DFT results

formula & symmetry & system & theory & electron affinity χ [eV] \\
\hline
TlVC2 & R3m, #160 & (11-20) facet, d_slab = 3.5 Å & GGA-PBE & 3.8 \\